First-principles data

PtRu2Zr3 (space group P4/mmm, No. 123) | r²SCAN | unscreened Drude plasma frequency ħω_p: 5.01 eV | minimum unscreened ħω_p over polarizations: 4.69 eV | lowest-energy plasmon: 11.95 eV | LSPR quality factor −ε′/ε″ (λ = 633 nm): 0.01 | solar-weighted absorptance of an optically thick sample: 41 % | VLT (10 nm film): 28 %
Ni2TaTe2 (space group Pnma, No. 62) | r2SCAN+rVV10 | unscreened Drude plasma frequency ħω_p: 2.83 eV | minimum unscreened ħω_p over polarizations: 0.55 eV | lowest-energy plasmon: 18.70 eV | solar-weighted absorptance of an optically thick sample: 53 % | VLT (10 nm film): 28 % | spectral extent of optical hyperbolicity: 0.07 eV